Calculated properties

We ran PBEsol on rescaled r2SCAN geometries on one B atom captured by the N monovacancy in V2N (P-31m) (the lowest of the inequivalent N sites, B next to 6 V, including the vacancy's formation, B taken from α-rhombohedral B, removed N referred to the pure element) (remark: not checked against measurements) and found that its solution energy (without zero-point energy) is 2.51 eV.

We ran r2SCAN meta-GGA on a Pt-on-Al substitution in NbAl3 (I4/mmm) (the lowest of the inequivalent sites, rich limits set by the pure elements or spontaneous vacancies, ignoring other compounds) (remark: not checked against measurements) and found that its solution energy (Nb-rich, Pt from bulk Pt) is -1.19 eV and its solution energy (Al-rich, Pt from bulk Pt) is -0.55 eV.

We ran PBEsol on r2SCAN geometries on an Au-on-B substitution in TiB2 (P6/mmm) (remark: not checked against measurements; may not be converged with the cell's size) and found that its solution energy (against bulk Au and bulk B) is 6.84 eV.

When a Cd-on-Si substitution in NbSi2 (P6222) is calculated with RPBE on r2SCAN geometries (remark: not checked against measurements), the solution energy (against bulk Cd and bulk Si) is 2.22 eV.

When one Br atom captured by the Ru monovacancy in RuAl (Pm-3m) (Br next to 8 Al and 6 Ru, including the vacancy's formation, Br taken from HBr with release of H2, removed Ru referred to the pure element) is calculated with PBEsol on rescaled r2SCAN geometries (remark: not checked against measurements), the solution energy (without zero-point energy) is 3.61 eV and the solution energy (with zero-point energy from r2SCAN) is 3.60 eV.

When an extra Y atom in amorphous Ti47N33O20 (relaxed from the largest voids, mean over sites) is calculated with PBEsol on r2SCAN geometries (remark: not checked against measurements; a learned potential made the glass), the solution energy (against bulk Y) is -1.69 eV.

When interstitial Ag in a-SiCN:H with 39 at.% H (charge +2, Fermi level at mid-gap, mean over cells' lowest sites) is calculated with r2SCAN+rVV10 on r2SCAN geometries (remark: not checked against measurements; the glass is a bond-switching model; charge or spin leaves the guest in some cells), the solution energy (against bulk Ag) is 4.59 eV and the solution energy (against a free Ag atom) is 1.42 eV.

We ran r2SCAN meta-GGA on a Bi-on-Si substitution in TiSi2 (Cmcm) (the lowest of the inequivalent sites, rich limits set by the pure elements or spontaneous vacancies, ignoring other compounds) (remark: not checked against measurements) and found that its solution energy (Ti-rich, Bi from bulk Bi) is 2.31 eV and its solution energy (Si-rich, Bi from bulk Bi) is 3.01 eV.

We ran RPBE on r2SCAN geometries on a Zr-on-Nb substitution in Nb2N (P-31m) (remark: not checked against measurements) and found that its solution energy (against bulk Zr and bulk Nb) is -0.51 eV.

When an extra Mn atom in organosilicate glass (SiCOH), CH2 bridge fraction 25% (charge +1, Fermi level at mid-gap, mean over cells' lowest sites) is calculated with PBEsol on r2SCAN geometries (remark: not checked against measurements; the glass is a bond-switching model), the solution energy (against bulk Mn) is 3.89 eV and the solution energy (against a free Mn atom) is -0.66 eV.

We ran r2SCAN meta-GGA on an Ag-on-Al substitution in PtAl2 (Fm-3m) (remark: not checked against measurements) and found that its solution energy (against bulk Ag and bulk Al) is 1.74 eV.

When one triplet O2 molecule in HfAl2O5 in the amorphous state (at one cell's lowest site, centred 0.75 Å from the nearest atom of the undisturbed glass, closest contact O to Al 2.02 Å) is calculated with PBE0-D3(BJ) on r2SCAN+rVV10 geometries (remark: not checked against measurements; a learned potential made the glass; bonds of the glass change; the search can miss sites where the gas takes an electron or reacts; the gas is partly an ion, which semilocal DFT favours; some of the gas's spin passes to the glass), the solution energy (from the free gas, negative if bound) is 0.79 eV.